DFT results

compound  case  theory  remark  energy relative to the polar Pca21 phase [meV per formula unit]
monoclinic HfO<sub>2</sub>, space group P21/c, with La on 6.25% and V on 6.25% of cation sites  stress-free, one quasi-random Hf28La2V2O64 cell  DFT-LDA  not checked against measurements  -27.6
antipolar o-Hf<sub>0.5</sub>Zr<sub>0.5</sub>O<sub>2</sub> (Pbca) with 3.12% of cation sites occupied by Ga and 3.12% by P  stress-free, one quasi-random Hf15Zr15GaPO64 cell  GGA-PBEsol  not checked against measurements  1.8
monoclinic (P21/c) Hf0.5Zr0.5O2 with Ge on 3.12% of the cation sites and Ti on 3.12% of the cation sites  stress-free, one quasi-random Hf15Zr15GeTiO64 cell  r²SCAN  not checked against measurements  -53.6
tetragonal (P42/nmc) HfO2 with La on 6.25% of the cation sites, compensating vacancies on 1.56% of the O sites and uncompensated vacancies on 1.56% of the O sites  stress-free, one quasi-random Hf30La2O62 cell  r²SCAN  the same calculation in r2SCAN+rVV10 missed its lab check; the tetragonal cell is distorted, and is tetragonal only on average  33.1
monoclinic (P21/c) HfO2 with Sc on 12.5% of the cation sites and W on 6.25% of the cation sites  stress-free, one quasi-random Hf26Sc4W2O64 cell  r²SCAN+rVV10  not checked against measurements  -53.0
HfO<sub>2</sub>, tetragonal, S.G. P42/nmc, cation sites 9.38% Ga and 9.38% V  stress-free, one quasi-random Hf26Ga3V3O64 cell  DFT-LDA  the same calculation in r2SCAN+rVV10 missed its lab check; the tetragonal cell is distorted, and is tetragonal only on average  -24.3
monoclinic HfO<sub>2</sub>, space group P21/c, with Sc on 6.25% and P on 6.25% of cation sites  stress-free, one quasi-random Hf28Sc2P2O64 cell  r²SCAN+rVV10  not checked against measurements  -57.9
ZrO<sub>2</sub> (monoclinic, P21/c) with an S anion-site fraction of 3.12%  stress-free, Zr32O62S2 cell  DFT-LDA  not checked against measurements  -48.3